First-principles data

- Pt2Cu2AsPS4 in Cm: vdW-DF-cx density of states within about 0.2 eV of the Fermi energy 0.089 states/eV per atom
- MgNi₂In in P6₃/mmc, no. 194: WC density of states within about 0.2 eV of the Fermi energy 0.609 states/eV per atom